{"compound": "monoclinic SiCO₄", "space_group": "P2₁, monoclinic", "method": "DFT-PBE", "remark": "doubtful: it includes the strain energy of another functional's geometry", "ΔH_f [eV/atom]": -1.7}